First-principles data

When RuV₂O₆ in Pnnm is calculated with r2SCAN+U, the heat of formation is -2.05 eV per atom.